First-principles data

At the HSE06 level, rhombohedral Cd1 Mg1 N1 Sc1 (R3m) (remark: doubtful: it includes the strain energy of another functional's geometry) shows an energy relative to the ordered P2/m structure of -158.4 meV per atom.

According to PBEsol+DMFT, Ba2MnP2O8 (C2/m) has a calculated Eg of 4.54 eV.